r²SCAN+D3(BJ) gives a sheet of Sn3Ge2S5Se5 (Cm) (2 layers) (remark: doubtful) an E_vac − E_VBM of 5.93 eV.
r²SCAN gives a (11-20) slab of ScYCTe (P63mc) (5.5 Å thin film) an E_vac − E_VBM of 4.20 eV.
HSE12s gives a (110) slab of Sn4MnTe5 (I4) (6.9 Å thin film) (remark: not the ground state) an E_vac − E_VBM of 4.61 eV.
r²SCAN+D3(BJ) gives an ultrathin sheet of astatine (Cmce) (2 monolayers) an E_vac − E_VBM of 5.86 eV.
r²SCAN predicts that a (11-20) slab of CuLaMgP2 (P3m1) (4.1 Å thin film) has an E_vac − E_VBM of 3.80 eV.
HSEsol predicts that a (11-20) slab of GaIn2PSb2 (P3m1) (6.5 Å thin film) has an E_vac − E_VBM of 5.18 eV.
GGA-PBEsol gives a (100) film of TlHBr2 (about 7 Å thick (on the ordered crystal's own axes), with I for the outermost Br) an E_vac − E_VBM of 5.82 eV.
GGA-PBEsol gives a (110) slab of RhAgRb2Cl6 (Fm-3m) (10.5 Å thin film) an E_vac − E_VBM of 5.83 eV.
r²SCAN predicts that the (001) surface of EuH2 (Pnma) (13.8 Å film) has an E_vac − E_VBM of 1.96 eV.
sX-LDA gives the (101) surface of NaBeP (P4/nmm) (13.0 Å film) an E_vac − E_VBM of 4.73 eV.
r²SCAN+rVV10+SOC gives a (101) slab of Hg2SiTe4 (I-42m) (5.6 Å thin film) an E_vac − E_VBM of 5.45 eV.
HSE predicts that a (100) slab of ZnAgPS4 (I-4) (14.2 Å thin film) has an E_vac − E_VBM of 6.80 eV.